| Formula | Space group | System | Functional | E_f [eV atom⁻¹] | expt. |
|---|---|---|---|---|---|
| calcite-type GaBO3 | R-3c | - | r²SCAN | -2.34 | - |
| PdSBr | No. 12 | - | optB86b-vdW | -0.31 | - |
| Na4Ni3Ir5B8 | No. 3 | - | r²SCAN | -0.28 | - |
| AgPbCuMn2Te4 | Cmc21 | - | r²SCAN | -0.32 | - |
| LiNbSe2 | No. 157 | - | r²SCAN | -1.19 | - |
| base-centered orthorhombic (BCO) titanium nickelide | - | - | PBE | -0.41 | TiNi (B2, Pm-3m): formation enthalpy -67.7 kJ/mol (298.15 K, calorimetry) |
| Ca6Cu2Sn2Se9 | No. 166 | - | r²SCAN | -1.54 | - |
| Y2Rh5B2 | No. 166 | non-spin-polarized | r²SCAN | -0.80 | - |
| CsRaI3 | No. 62 | - | PBE | -1.69 | - |
| Ba2PbI6 | No. 189 | - | r2SCAN+rVV10 | -1.63 | - |
| CaCoH3 | No. 221 | non-spin-polarized | r²SCAN | -0.41 | - |
| Na5InO4 | No. 69 | non-spin-polarized | r²SCAN | -1.39 | - |
| KSrCoF6 | No. 2 | - | r2SCAN+U | -3.08 | - |
| Ba2Mn(HPO4)2(H2PO4)2 | No. 14 | - | r2SCAN+U+rVV10 | -2.29 | - |
| Ta2BSe2 | R-3m | - | r2SCAN+rVV10 | -0.78 | - |
| LuNi4Cd | No. 216 | - | PBE | -0.36 | - |